Calculated properties

AcSeS (P2₁/c, No. 14) was studied in r²SCAN+rVV10, where its EFG tensor eigenvalue V_zz for Ac equals -12.3 ×10²¹ V/m², its asymmetry parameter of the electric field gradient at Ac equals 0.56, its EFG tensor eigenvalue V_zz for Se equals 46.8 ×10²¹ V/m², its asymmetry parameter of the electric field gradient at Se equals 0.07, its EFG tensor eigenvalue V_zz for S equals -2.89 ×10²¹ V/m² and its asymmetry parameter of the electric field gradient at S equals 0.69.

Y₃NiGa₃Ge₂ (P-62m, No. 189) was studied in r2SCAN meta-GGA, where its EFG tensor eigenvalue V_zz for Ga equals -6.95 ×10²¹ V/m², its asymmetry parameter of the electric field gradient at Ga equals 0.24, its Ga quadrupolar coupling magnitude equals 28.7 MHz, its highest pure quadrupole resonance frequency of gallium equals 14.5 MHz, its EFG tensor eigenvalue V_zz for Ge equals -12.5 ×10²¹ V/m² and its asymmetry parameter of the electric field gradient at Ge equals 0.00.

Fe₂InSnO₆ (P1, No. 1) was studied in r²SCAN+U, where its EFG tensor eigenvalue V_zz for In equals 6.40 ×10²¹ V/m², its asymmetry parameter of the electric field gradient at In equals 0.17, its In quadrupolar coupling magnitude equals 119 MHz, its highest pure quadrupole resonance frequency of indium equals 19.8 MHz, its EFG tensor eigenvalue V_zz for Sn equals -2.37 ×10²¹ V/m² and its asymmetry parameter of the electric field gradient at Sn equals 1.

Within r2SCAN meta-GGA, Rb3ScSi2O7 (P63/mmc) is found to have an EFG tensor eigenvalue V_zz for Sc of 0.91 ×10²¹ V/m², an asymmetry parameter of the electric field gradient at Sc of 0.00, a Sc quadrupolar coupling magnitude of 4.85 MHz, a highest pure quadrupole resonance frequency of scandium of 1.04 MHz, an EFG tensor eigenvalue V_zz for Si of 2.98 ×10²¹ V/m² and an asymmetry parameter of the electric field gradient at Si of 0.00.